DFT results

m-HfO<sub>2</sub>, Au<sub>Hf</sub> center, charge -2, spin 1/2, about C1 symmetry, nucleus: O with 4 Hf at 2.10 to 2.29 Å, 4.47 Å from the atom with the most spin
functional: r²SCAN on HSE06 geometries
¹⁷O NQCC: -0.68 MHz
atomic spin population (Voronoi partitioning): 0.012 electrons